First-principles data

compound, space group, system, method, remark, result
clean Si-Co-Si trilayer-terminated CoSi₂(111), -, "O atom (bonded to C) of intact adsorbed CO, coverage 0.91 × 10¹⁴ cm⁻²", r2SCAN ΔSCF on r2SCAN+rVV10 geometries, not checked against measurements, "core-level O 1s binding-energy shift (relative to O bonded to C in gaseous CO, after adding the adsorbate-free surface's work function) -5.42 eV; initial-state part of the O 1s shift (relative to O bonded to C in gaseous CO, after adding the adsorbate-free surface's work function) -0.48 eV; final-state (screening) part of the O 1s shift (relative to O bonded to C in gaseous CO, after adding the adsorbate-free surface's work function) -4.94 eV"
"bare Al(110) following hydrogen adsorption, 4.4 × 10¹⁴ cm⁻² H added", -, "reaction 1/2 H2(g) → H(surface), A = 0.90 nm² per surface cell", rev-vdW-DF2//r2SCAN+rVV10, "r2SCAN+rVV10 missed its lab check; a rebuilt layer, which a real surface needn't reach", mean reaction energy (from zero up to this coverage) 0.03 eV; mean reaction energy (from 2.2 per nm² up to this coverage) 0.00 eV
bare TiN (100) substrate, -, "surface Ti atom (bonded to 5 N, and to C of the adsorbate; level with the adsorbate-free surface's top heavy atom) beside intact adsorbed hexafluoroacetylacetone (enol), coverage 0.86 × 10¹⁴ cm⁻²", r2SCAN ΔSCF on r2SCAN+rVV10 geometries, "its lab check passed, but had no case like this; at best metastable, as a reacted form is lower", core-level Ti 2p3/2 binding-energy shift (relative to the substrate's own line) 0.23 eV; initial-state part of the Ti 2p3/2 shift (relative to the substrate's own line) 0.24 eV; final-state (screening) part of the Ti 2p3/2 shift (relative to the substrate's own line) -0.01 eV
bare NiAl (110) substrate, -, "C atom (in C5CrO5; bonded to O and Cr; one of 4 alike) of reacted Cr(CO)6 (split into C5CrO5 (on Al and Ni) and CO (on Ni)), coverage 1.08 × 10¹⁴ cm⁻²", PBEsol ΔSCF on r2SCAN+rVV10 geometries, not checked against measurements; other products may be lower, "core-level C 1s binding-energy shift (relative to C bonded to O and Cr in gaseous Cr(CO)6, after adding the adsorbate-free surface's work function) -2.99 eV"
diffusion of the Si vacancy along the coincidence interface of Si-terminated CoSi2(111) with Ru(0001), -, "7:13 lattice match, 5.2° rotation, strains of 2% and 2% in Ru", DFT (PBEsol), the same calculation in r2SCAN missed its lab check; an idealized interface, "migration barrier (along [-101]) 1.30 eV; migration barrier (along [1-21]) 1.30 eV; migration barrier in the easiest direction minus the bulk's -0.43 eV; migration barrier in the easiest direction minus the bulk's, plus the segregation energy -1.03 eV"
antipolar Pbca Hf₀.₅Zr₀.₅O₂ (010) slab in vacuum (8 cation layers), -, "Miller indices referred to a 10.0 × 5.2 × 5.1 Å cell, alternating Hf and Zr planes, clean surface", r2SCAN+rVV10, not checked against measurements, spacing between cation layers 1 and 2 (counted from the face with the higher vacuum level) 2.516 Å; spacing between cation layers 2 and 3 (counted from the face with the higher vacuum level) 2.632 Å; spacing between cation layers 3 and 4 (counted from the face with the higher vacuum level) 2.622 Å; spacing between cation layers 4 and 5 (counted from the face with the higher vacuum level) 2.621 Å; spacing between cation layers 5 and 6 (counted from the face with the higher vacuum level) 2.615 Å; spacing between cation layers 6 and 7 (counted from the face with the higher vacuum level) 2.641 Å
Ge(OEt)4 adsorbed on α-cristobalite SiO2(101) with 4.9 single silanols per nm², -, "coverage 0.61 per nm², intact", rev-vdW-DF2//r2SCAN+rVV10, the same calculation in r2SCAN+rVV10 missed its lab check, adsorption energy (negative if bound) -1.14 eV
the reaction cyclo[C(CH3)CH2CH2CHCH]* → MeCpH* + H* on Ir(211), -, MeCpH: 1-methylcyclopentadiene, rev-vdW-DF2, this method missed its lab check, activation barrier from the adsorbed reactant 0.10 eV
N occupying the oxygen site in a-Ga₂O₃, -, "O site, d(Ga–O) = 1.83, 1.90, 1.93 Å in the defect-free cell, EF = E_CBM, chemical potentials from ½N₂ and ½O₂", HISS, "a learned potential made the glass; not checked against measurements, and a related check on crystals missed; a single hole may be bound too weakly; one site in one model", formation energy (charge 0) 4.65 eV
reaction Mo((CH3)3CN)2Cl* + AlH3Cl* → MoH((CH3)3CN)2Cl* + AlH2Cl* on Mo(110), -, -, RPBE//rev-vdW-DF2, this method puts whole depositions too far uphill; a bond is so stretched that an adsorbate may be little more than its pieces; a ligand is bound by another atom than usual, reaction energy (each species adsorbed separately) -0.64 eV
amorphous oxide with a metal composition of In:Ga:Zn = 2:1:1, -, "In atom (bonded to 6 O at 2.05 to 2.51 Å), pristine, quenched model 2", LAK on r2SCAN geometries, "such values missed their lab check, which had only other elements; a learned potential made the glass", quadrupole coupling C_Q of ¹¹⁵In 415 MHz
amorphous InGaZnO₄ with a low mass density of 4.75 g cm⁻³, -, "O atom (bonded to 1 In and 2 Ga at 1.81 to 2.07 Å), pristine, quenched model 4", HSE06 on r2SCAN geometries, such values missed their lab check; a learned potential made the glass, quadrupole coupling C_Q of ¹⁷O 6.25 MHz
crystalline Ir₄F₂₀, -, "hypothetical molecular crystal isostructural with its rhodium counterpart, space group P21/c, 2 formula units per primitive cell", rev-vdW-DF2, -, mean Ir-F bond length 1.930 Å; shortest intermolecular F-F contact 2.85 Å; shortest intermolecular Ir-F contact 3.55 Å
WO₂Cl on Si-terminated tetragonal WSi₂(112), -, -, optB88-vdW//rev-vdW-DF2, the same calculation in rev-vdW-DF2 missed its lab check, "adsorption energy (negative if bound) -4.72 eV; formation energy (against W(s), HCl(g), H2O(g) and H2(g)) -3.30 eV"
the reaction CH3NCH2CHN(CH2)CH3* → CH3NCH2CH* + CH3NCH2* on Ni/Si-terminated NiSi(111), -, -, harmonic transition-state theory on r2SCAN+rVV10//rev-vdW-DF2, the same calculation in rev-vdW-DF2 missed its lab check on barriers, "log10 of the forward rate constant in s⁻¹ (200 °C) 3.4; log10 of the forward rate constant in s⁻¹ (300 °C) 5.3; log10 of the forward rate constant in s⁻¹ (400 °C) 6.6; log10 of the backward rate constant in s⁻¹ (300 °C, per site at unit coverages) -9.6"
zinc-blende InP, F-43m, "Nb on In's site, neutral, 2 unpaired electrons", HSE06 hybrid DFT, "from a small supercell, whose images affect the defect strongly", distance from Nb to P (the 4 nearest P) 2.48 Å; stretching force constant between Nb and P (the 4 nearest P) 7.4 eV/Å²